Calculated properties

Calculations on ThAu2 [P6/mmm] (at 6 GPa) with r²SCAN yield a min. optical phonon freq. at Γ (imag. as negative) of 68.95 cm^-1.
Calculations on Al2B2N3As [Amm2] with MACE-MPA-0 (machine-learned potential) yield a min. optical phonon freq. at Γ (imag. as negative) of 83.39 cm^-1.